First-principles data

DFT (r2SCAN) run on low-density amorphous InGaZnO4 (5.24 g/cm³), In atom (neighbours O at 2.05, 2.09, 2.13, 2.16 and 2.27 Å; nearest metal Ga at 2.88 Å; 3.35 Å from the defect) at an O vacancy holding two H (charge +1; as two H on metals; the missing O was bonded to 2 Ga and 2 Zn; nearest metals Ga at 1.8 Å, Zn at 2.1 Å, Ga at 2.7 Å, Zn at 3.0 Å and Zn at 3.6 Å) (remark: a learned potential made the glass; the structure isn't a minimum in HSE06; this method's Ga and In couplings were 30 to 70% too small in two measured radicals; the isotropic part lacks core polarization; this form is never the stable one in HSE06) finished: isotropic ¹¹⁵In hyperfine coupling = -35.1 MHz, principal ¹¹⁵In hyperfine value (smallest in size) = -33.9 MHz, principal ¹¹⁵In hyperfine value (middle in size) = -34.6 MHz, principal ¹¹⁵In hyperfine value (largest in size) = -36.8 MHz
LAK on r2SCAN geometries run on In-Ga-Zn oxide (amorphous, 1:1:2 metal atomic ratio), In atom (neighbours O at 1.99, 2.10, 2.13, 2.14 and 2.16 Å; nearest metal Zn at 3.03 Å; 4.24 Å from the defect) at interstitial H (charge 0; as H on metal; nearest metals Zn at 1.7 Å, In at 2.2 Å, Zn at 2.4 Å, Zn at 2.6 Å and Zn at 3.2 Å) (remark: a learned potential made the glass; the structure isn't a minimum in HSE06; the isotropic part lacks core polarization; this form is never the stable one in HSE06) finished: isotropic ¹¹⁵In hyperfine coupling = -32.0 MHz, principal ¹¹⁵In hyperfine value (smallest in size) = -28.9 MHz, principal ¹¹⁵In hyperfine value (middle in size) = -33.2 MHz, principal ¹¹⁵In hyperfine value (largest in size) = -33.7 MHz